Computed values

Formula; Space group; Case; Functional; Remark; Result
orthorhombic LaLuO2Cl2; Imma; -; SevenNet-l3i5 (machine-learned potential); -; highest zone-center phonon frequency of the computed cell 576.0 cm^-1
cubic carbon; Fd-3m; -; DFT (PBEsol); -; highest zone-center phonon frequency of the computed cell 1307 cm^-1
cubic Sr2TiSnO6; Fm-3m; -; DFT (PBE); -; highest zone-center phonon frequency of the computed cell 789.0 cm^-1
Ca6As2I2ClBr3; P-4m2; -; SevenNet-l3i5 (machine-learned potential); -; "highest zone-center phonon frequency of the computed cell 204.0 cm^-1; mixing energy relative to Ca6As2Cl3Br3 and Ca6As2I3Br3 in the P-4m2 structure 5.491 meV per atom"
trigonal GdSc4In3O12; P3m1; -; MACE-MPA-0 (machine-learned potential); -; highest zone-center phonon frequency of the computed cell 554.4 cm^-1
orthorhombic Li4GeS2O2; Cmcm; -; SevenNet-0+D3(BJ) (machine-learned potential); -; highest zone-center phonon frequency of the computed cell 660.8 cm^-1
tetragonal MgCdS2; P4/mmm; -; DFT (LDA); -; "highest zone-center phonon frequency of the computed cell 288.1 cm^-1; mixing energy relative to CdS and MgS in the Fm-3m structure 18.61 meV per atom"
orthorhombic AlGaPAs; Pmc21; -; DFT (PBEsol); -; "highest zone-center phonon frequency of the computed cell 429.6 cm^-1; mixing energy relative to Al2PAs and Ga2PAs in the Pmc21 structure 5.603 meV per atom"
cubic AgW3; Fm-3m; -; SevenNet-0 (machine-learned potential); -; highest zone-center phonon frequency of the computed cell 158.9 cm^-1
monoclinic Bi2P2Te2S; P2/m; -; SevenNet-l3i5 (machine-learned potential); doubtful: it relaxed to a cell whose proportions differ from the given one's by over 8%; highest zone-center phonon frequency of the computed cell 527.1 cm^-1
orthorhombic NbW2O8; Amm2; -; PET-OMat-S (machine-learned potential); -; highest zone-center phonon frequency of the computed cell 867.7 cm^-1
HfTiNbVO8; Pm; -; PET-OMat-S (machine-learned potential); -; "highest zone-center phonon frequency of the computed cell 769.6 cm^-1; mixing energy relative to HfTi2VO8 and HfNb2VO8 in the P2/m structure -26.02 meV per atom"
SrSiN2; Cmce; -; PET-MAD-S 1.6 (machine-learned potential); -; highest zone-center phonon frequency of the computed cell 1078 cm^-1
tetragonal CsRbH2; P4/mmm; -; DFT (PBEsol); -; "highest zone-center phonon frequency of the computed cell 567.8 cm^-1; mixing energy relative to RbH and CsH in the Fm-3m structure 11.34 meV per atom"
monoclinic InGa2AlP4; Pm; -; DFT (PBE); -; "highest zone-center phonon frequency of the computed cell 415.4 cm^-1; mixing energy relative to Ga3AlP4 and In3AlP4 in the Amm2 structure 16.97 meV per atom"
monoclinic SnSi2N4; Pm; -; DFT (r2SCAN); -; highest zone-center phonon frequency of the computed cell 1017 cm^-1
trigonal Al4TeSSe2; P3m1; -; LDA+SOC; -; "highest zone-center phonon frequency of the computed cell 456.6 cm^-1; mixing energy relative to Al2TeSe and Al2SSe in the P-6m2 structure 21.24 meV per atom"
tetragonal BaSr3Zr2Sn2O12; I4mm; -; MACE-MPA-0 (machine-learned potential); -; highest zone-center phonon frequency of the computed cell 802.5 cm^-1
tetragonal ScGaN2; P4/mmm; -; DFT (PBE); -; highest zone-center phonon frequency of the computed cell 604.0 cm^-1
zinc-blende InAs; F-43m; -; PBE+D3(BJ); doubtful; highest zone-center phonon frequency of the computed cell 213.0 cm^-1
tetragonal WTeMo2O12; P4; -; DFT (r2SCAN); -; highest zone-center phonon frequency of the computed cell 1071 cm^-1
cubic Mg3ZnO4; Pm-3m; -; DFT (PBE); -; "highest zone-center phonon frequency of the computed cell 505.6 cm^-1; mixing energy relative to MgO and ZnO in the Fm-3m structure -3.771 meV per atom"
zinc-blende aluminum nitride; -; -; PET-OMAD-S (machine-learned potential); -; highest zone-center phonon frequency of the computed cell 696.0 cm^-1
tetragonal BiSbV2O8; P422; -; PET-OMAD-S (machine-learned potential); -; highest zone-center phonon frequency of the computed cell 764.8 cm^-1
TaSbO4F2; I-42m; -; SevenNet-0 (machine-learned potential); -; highest zone-center phonon frequency of the computed cell 967.4 cm^-1
Se3S5; I4/mmm; -; PET-OMat-S (machine-learned potential); -; highest zone-center phonon frequency of the computed cell 247.0 cm^-1
monoclinic zinc metagermanate; C2/m; -; DFT (PBEsol); -; highest zone-center phonon frequency of the computed cell 761.8 cm^-1
t-zirconia; -; -; DFT (PBE); -; highest zone-center phonon frequency of the computed cell 680.0 cm^-1
TaPt3S8; -; ultrathin sheet; DFT (PBE); -; highest zone-center phonon frequency of the computed cell 340.3 cm^-1
cubic In4Sb3As; P-43m; -; DFT (PBE); -; "highest zone-center phonon frequency of the computed cell 179.9 cm^-1; mixing energy relative to InSb and InAs in the F-43m structure 14.83 meV per atom"
orthorhombic K2NaLiAu4S4; Imm2; -; DFT (PBE); -; highest zone-center phonon frequency of the computed cell 344.0 cm^-1
cubic Si7C; P-43m; -; MACE-MPA-0 (machine-learned potential); -; "highest zone-center phonon frequency of the computed cell 463.5 cm^-1; mixing energy relative to C and Si in the Fd-3m structure 169.5 meV per atom"